First-principles data

CH$_3$CH$_2$CH$_3$* dissociation to CH$_3$CH$_2$CH$_2$* + H* at the (211) surface of iridium
functional: harmonic transition-state theory on RPBE//rev-vdW-DF2
base-10 logarithm of the per-site reverse rate constant in s⁻¹ at 300 °C and unit coverages: 4.3
reactive sticking coefficient at 300 °C (log10): -8.0

reaction P2* → 2 P* on Si-terminated NbSi$_2$(10$\bar{1}$2)
functional: harmonic transition-state theory on optB88-vdW//rev-vdW-DF2
remark: the same calculation in rev-vdW-DF2 missed its lab check on barriers
base-10 logarithm of the per-site reverse rate constant in s⁻¹ at 300 °C and unit coverages: 5.4

RuO$_3$(OH)* dissociation to RuO$_4$* + H* at the (10$\bar{1}$1) surface of ruthenium
functional: harmonic transition-state theory on optB88-vdW//rev-vdW-DF2
remark: the same calculation in rev-vdW-DF2 missed its lab check on barriers; the barrier may be far too high, as the path may not begin at the reactant's lowest pose
base-10 logarithm of the per-site reverse rate constant in s⁻¹ at 300 °C and unit coverages: 0.5

Langmuir–Hinshelwood reaction between Al(CH$_3$CH(CH$_2$)CH$_3$)2* and RhCl(CO)$_2$* yielding Al(CH$_3$CH(CH$_2$)CH$_3$)2Cl* and Rh(CO)$_2$* on the Al/Rh-terminated RhAl(110) slab
functional: harmonic transition-state theory on rev-vdW-DF2
remark: this method missed its lab check on barriers; an adsorbate has partly split
base-10 logarithm of the per-site reverse rate constant in s⁻¹ at 300 °C and unit coverages: 2.5